Calculated properties

Crystal  System  Method  Remark  Charge state stable throughout the bandgap of 4H-SiC [e]
a C dangling bond (backed by three Si) with added H near the interface of SiO2 on 4H-SiC(11-20)  0.9 Å into the 4H-SiC from interface 2  HISS  one site in one model; shallow levels aren't counted; a lower structure may be missing  0.00